Computed values

According to r2SCAN+rVV10, La₂AsTe in R3̄m, rhombohedral has a permittivity at 633 nm (ε1) of 7.1 and a permittivity at 633 nm (ε2) of 1.6.
According to r2SCAN+rVV10, RbCa₂Cl₅ in Immm, orthorhombic has a volume of 26 Å³/atom.
According to r2SCAN+rVV10, ZnGaAlTe₃Se in P1, triclinic has an electrons per atom (filled shells, Te 5s) of 1.7, a band centre from the valence band top (filled shells, Te 5s) of -10.85 eV, an electrons per atom (filled shells, Te 5p) of 4.5, a band centre from the valence band top (filled shells, Te 5p) of -2.27 eV, an electrons per atom (filled shells, Se 4p) of 4.7 and a band centre from the valence band top (filled shells, Se 4p) of -2.87 eV.
At the r2SCAN+rVV10 level, Cs₂Tl₂SnBr₆ in C2/m, monoclinic shows a nearest neighbours (Sn–Br) of 2.98 Å, a nearest neighbours (Tl–Br) of 3.22 Å and a nearest neighbours (Cs–Br) of 3.53 Å.
According to DFT (r2SCAN), K₃PdRh₃O₈ in R3̄m, rhombohedral has a mean Bader charge (K) of 0.84 e, a mean Bader charge (Pd) of 1.33 e, a mean Bader charge (Rh) of 1.34 e and a mean Bader charge (O) of -0.99 e.
At the DFT (r2SCAN) level, TiNb₃Ga₂N₂ in P3m1, trigonal shows an absorption of a small sphere in water (400 to 700 nm) of 11 μm²/μm³ and an absorption of a small sphere in water (700 to 1350 nm) of 4.4 μm²/μm³.
At the DFT (r2SCAN) level, YCuSe2 in C2/m shows a bulk modulus of 56 GPa.
At the hybrid DFT (HSE06) level, SrAgIO₆ in P312, trigonal shows a sizes of the largest moments within atomic spheres (Ag) of 0.79 μB and a sizes of the largest moments within atomic spheres (O) of 0.20 μB.
At the DFT (r2SCAN) level, stannite Cu2CdSnS4 in I-42m shows a distance to the next valence band of 0.00 eV.
According to DFT (r2SCAN), ZrCo₄Pt in F4̄3m, cubic has a unscreened plasma energy of free electrons of 3.37 eV, a lowest plasmon of 10.18 eV, a plasmonic quality −ε1/ε2 at 633 nm of 0.22, a sunlight absorbed by an opaque piece of 37 %, a daylight through a 10 nm film of 23 % and a mean interband ε2 from 800 to 2500 nm of 56.
At the GW (G₀W₀@r2SCAN) level, CoF₃ (cobalt(III) fluoride) in C2/c, monoclinic shows a computed least direct gap of 2.76 eV, a computed band gap with spin-orbit coupling of 2.69 eV, a quasiparticle weight at valence top of 0.60 and a quasiparticle weight at conduction bottom of 0.58.
According to DFT (r2SCAN), Sr₂ZnRhO₆ in Fm3̄m, cubic has a distance to the next valence band of its spin of 0.13 eV.
At the hybrid DFT (HSE06) level, Rb₃Tl₃AgCl₈ in C2/m, monoclinic shows a sizes of the largest moments within atomic spheres (Ag) of 0.43 μB and a sizes of the largest moments within atomic spheres (Cl) of 0.13 μB.
At the DFT (r2SCAN) level, Mg₁₅Ga in P6̄m2, hexagonal shows a unscreened plasma energy of free electrons of 5.77 eV, a lowest plasmon of 11.19 eV, a plasmonic quality −ε1/ε2 at 633 nm of 3.0, a sunlight absorbed by an opaque piece of 11 %, a daylight through a 10 nm film of 21 % and a width of hyperbolic range of 0.00 eV.
According to DFT (r2SCAN), YbFe₄Sb₁₂ skutterudite has a states at the Fermi level per eV per atom of its element (Yb 5d) of 0.19, a states at the Fermi level per eV per atom of its element (Yb 4f) of 0.68, a states at the Fermi level per eV per atom of its element (Fe 3d) of 0.59, a states at the Fermi level per eV per atom of its element (Sb 5s) of 0.020 and a states at the Fermi level per eV per atom of its element (Sb 5p) of 0.15.
According to r2SCAN+rVV10, Ba₂PmInS₅ in Cmc2₁, orthorhombic has an electron mass (along a) of 0.22 m_e, an electron mass (along c) of 0.39 m_e and an electron mass (along b) of 0.66 m_e.
At the r2SCAN+rVV10 level, C₉H₃Co₂FO₆ in C2/c, monoclinic shows a net moment of 0.0 μB/atom.
According to DFT (r2SCAN), CsK₂HgF₆ in P2₁/c, monoclinic has an energy of formation of -2.3 eV/atom.
At the DFT (r2SCAN) level, ThCu2Si2 in I4/mmm shows a wavelength (dip in reflectance) of 690 nm and a reflectance (dip in reflectance) of 49 %.
At the DFT (r2SCAN) level, TiNbMn₄ in R3m, rhombohedral shows an interband ε2 (0.5 eV) of 54, an interband ε2 (0.75 eV) of 45, an interband ε2 (1 eV) of 42, an interband ε2 (1.25 eV) of 32, an interband ε2 (1.5 eV) of 37 and an interband ε2 (2 eV) of 29.
At the DFT (r2SCAN) level, La5Ru2Ge in I4/mcm shows an electrons per atom (filled shells, Ge 4s) of 1.4, a band centre from the Fermi level (filled shells, Ge 4s) of -7.91 eV, an electrons per atom (filled shells, Ge 4p) of 3.0 and a band centre from the Fermi level (filled shells, Ge 4p) of -1.70 eV.
At the r2SCAN + SOC level, La₃AsO₃ in C2/m, monoclinic shows a valence spin splitting of 0.00 meV, a valence spin splitting coefficient α of 0.00 eV Å, a conduction spin splitting of 0.00 meV and a conduction spin splitting coefficient α of 0.00 eV Å.
At the r2SCAN shifted to the HSE06 gap level, Rb3Ca2F7 in I4/mmm shows a refractive index at 589 nm (across c) of 1.43 and a refractive index at 589 nm (along c) of 1.44.
According to DFT (r2SCAN), Sr₂NiGa₂ in C2/m, monoclinic has a reflectance (450 nm) of 48 %, a reflectance (550 nm) of 55 %, a reflectance (633 nm) of 58 % and a reflectance (650 nm) of 59 %.